{"compound": "PtNiAl3", "space_group": "P3m1", "method": "DFT (LDA)", "electronic density of states near the Fermi level (within about 0.4 eV) [states/eV per atom]": 0.238}
{"compound": "VW (010) surface", "space_group": "Cmmm", "system": "4.4-Å-thick slab", "method": "DFT-PBEsol", "avg. NN distance rNN [angstrom]": 2.530, "film thickness t from the outermost nuclear positions [angstrom]": 2.088, "minimum atomic pair distance r_min [angstrom]": 2.468}
{"compound": "Mg2Sn3O8", "space_group": "P63mc", "system": "Au-for-Mg substitution (6-fold site), 1/4 substitution", "method": "mBJ", "net magnetic moment of the simulation cell (spin only) [Bohr magnetons]": 1, "max. atomic spin moment ms [Bohr magnetons]": 0.602}
{"compound": "zinc-blende CdS", "space_group": "F-43m", "system": "(110) surface, 6.3 Å film", "method": "HSE06@PBE", "calculated bandgap energy [eV]": 2.60, "experimental value": "bulk CdS (cubic, F-43m): band gap 2.5 eV (direct)"}